Calculated properties

formula  space group  system  method  result
(100) Au₃Bi surface  Pmmn, #59  t_film = 7.0 Å  MS2  density of states within about 0.2 eV of the Fermi energy 0.433 states/eV per atom
SrB6  Pm-3m  (110) surface, 11.8 Å film  r2SCAN  average nearest-neighbor distance 1.875 Å; film thickness t from the outermost nuclear positions 10.58 Å; separation of the closest pair of atoms 1.610 Å
beta-InSe  P6₃/mmc, #194  neutral In-on-Se antisite defect, in the indium-rich limit, using a cell of 32 atoms  r2SCAN+D3(BJ)  E_f 1.78 eV
Li₂TaNbO₆  R3, #146  Zr substituting for Ta, sublattice concentration 1/4  LDA  total spin moment per cell 0.999 Bohr magnetons; largest local spin magnetic moment μ_spin 0.094 Bohr magnetons